Within HSE06+D3(BJ), TaSnS<sub>3</sub>Te in P3m1 is found to have a calculated band-gap energy of 0.0 eV.